Computed values

Compound & Symmetry & Theory & Result \\
\hline
CaAu4Al8Si & I4/mmm & r2SCAN & worst-axis resistivity scaling figure of merit ρ$_0$ × λ 45.2 ×10⁻¹⁶ Ω m² \\
Pd14CuSn & Amm2 & r2SCAN & worst-axis resistivity scaling figure of merit ρ$_0$ × λ 19.0 ×10⁻¹⁶ Ω m²; spin polarization of the current 11 % \\
Y4Mg7Si6 & C2/m & r2SCAN & worst-axis resistivity scaling figure of merit ρ$_0$ × λ 56.0 ×10⁻¹⁶ Ω m² \\
Sr4Rh & Fdd2 & r2SCAN & worst-axis resistivity scaling figure of merit ρ$_0$ × λ 46.1 ×10⁻¹⁶ Ω m² \\
LaPtGe$_3$ & I4mm, No. 107 & r2SCAN & worst-axis resistivity scaling figure of merit ρ$_0$ × λ 42.2 ×10⁻¹⁶ Ω m² \\
LaYBi$_2$ & R$\bar{3}$m, No. 166 & r²SCAN+rVV10 & worst-axis resistivity scaling figure of merit ρ$_0$ × λ 111 ×10⁻¹⁶ Ω m² \\
Fe$_3$Co$_2$ & R$\bar{3}$m, No. 166 & r2SCAN & worst-axis resistivity scaling figure of merit ρ$_0$ × λ 9.20 ×10⁻¹⁶ Ω m²; spin polarization of the current 67 % \\
Ta$_2$Pt$_9$Zn & P4/mmm, No. 123 & r2SCAN & worst-axis resistivity scaling figure of merit ρ$_0$ × λ 88.8 ×10⁻¹⁶ Ω m² \\
La3MgAg2 & P4/mmm & r2SCAN & worst-axis resistivity scaling figure of merit ρ$_0$ × λ 19.1 ×10⁻¹⁶ Ω m²; spin polarization of the current -7 % \\
Sc$_3$ZrSn$_2$C$_2$ & P3m1, No. 156 & r2SCAN & worst-axis resistivity scaling figure of merit ρ$_0$ × λ 220 ×10⁻¹⁶ Ω m² \\
Ba$_2$Mg$_3$Si$_4$ & C2/m, No. 12 & r2SCAN & worst-axis resistivity scaling figure of merit ρ$_0$ × λ 107 ×10⁻¹⁶ Ω m² \\
ZrWMn & Imma, No. 74 & r2SCAN & worst-axis resistivity scaling figure of merit ρ$_0$ × λ 51.6 ×10⁻¹⁶ Ω m² \\
Ca$_2$IrPt$_3$Si$_4$ & P$\bar{4}$m2, No. 115 & r2SCAN & worst-axis resistivity scaling figure of merit ρ$_0$ × λ 111 ×10⁻¹⁶ Ω m² \\
Au$_3$SnSb$_2$ & I4/mmm, No. 139 & r2SCAN & worst-axis resistivity scaling figure of merit ρ$_0$ × λ 37.7 ×10⁻¹⁶ Ω m² \\
FePd9Ga2 & P4/mmm & r2SCAN & worst-axis resistivity scaling figure of merit ρ$_0$ × λ 27.8 ×10⁻¹⁶ Ω m² \\
SrNiGa$_2$ & Cmcm, No. 63 & r2SCAN & worst-axis resistivity scaling figure of merit ρ$_0$ × λ 21.7 ×10⁻¹⁶ Ω m² \\